Computed values

[r2SCAN meta-GGA] S2 Te3 Y2 (space group Cmcm, no. 63): spin polarization of the current (negative for minority spin) = 0.00 %, ω_p,min over all directions = 0.03 eV, intraband plasma frequency maximised over crystal directions = 7.67 eV, ρλ figure of merit = 20.8 10⁻¹⁶ Ω m², ρ_0λ along the optimal transport axis = 13.6 10⁻¹⁶ Ω m², rms group velocity of electrons at the Fermi energy = 15.46 10⁵ m/s
[r2SCAN+U] Mo1 O4 Pd1 (space group Cmmm, no. 65): bulk modulus B = 219 GPa
[r2SCAN meta-GGA] ordered Zr₀.₂₅Ti₀.₇₅O₂ (space group P4̄m2, no. 115), without spin polarization: calculated band gap = 2.48 eV
[r2SCAN with independent particles and HSE06's gap, where absorption reaches 1 per μm] Cr2O4F (space group P4/n), gap: HSE06, wavelength: 193, thickness: 500: photon energy at which the absorption coefficient reaches 1 μm⁻¹ = 2.80 eV
[Boltzmann equation in r2SCAN+rVV10] Al1 Re1 Si1 (space group I4mm, no. 107), temperature: 300: direction-averaged lattice thermal conductivity κ_L at 300 K from dispersion-corrected r2SCAN = 25.1 W m⁻¹ K⁻¹, worst-direction phonon thermal conductivity k_ph at 300 K (Boltzmann transport, r2SCAN) = 23.95 W m⁻¹ K⁻¹, r2SCAN Boltzmann-transport lattice thermal conductivity anisotropy (highest/lowest direction) at 300 K = 1.07, r2SCAN BTE mode-averaged phonon linewidth normalized by frequency at 300 K = 0.60 %, proportion of κ_L due to wave-like phonon tunnelling at 300 K (Boltzmann equation, r2SCAN) = 0.28 %
[r2SCAN meta-GGA] Rh2 Si1 (space group Fm3̄m, no. 225): density = 8.98 g/cc, E_compound − E_competing phases = -30 meV/atom, E_coh = 5.91 eV/atom, Fermi-level density of states = 0.59 per eV per atom; vs expt.: Rh2 Si1 (α-Co2Si type, Pnma): density = 9.9 g/cm³
[r2SCAN meta-GGA] Al4 As7 Ga2 Li1 Sn1 (space group R3m, no. 160): G-modulus = 32 GPa, Young's modulus of elasticity = 80 GPa
[r2SCAN+U] VO (space group Cmcm): largest site-resolved magnetic moment = 2.15 μB, μ_0M = 0.00 T, energy change from FM to the most stable non-FM ordering = -423.3 meV per magnetic atom